rhombohedral LuMg2TaO6 in #146 was studied in r2SCAN, where its relative mass increase Δm/m_0 for the first Si uptake step equals 8.3 %.